{"compound": "K2SCl4Br2", "space_group": "No. 139", "method": "r2SCAN", "theoretical minimum direct band gap [eV]": 2.207}
{"compound": "4H-GeC", "space_group": "P63mc", "system": "-4.5% uniaxial strain along [0001]", "method": "PBEsol", "theoretical minimum direct band gap [eV]": 2.418}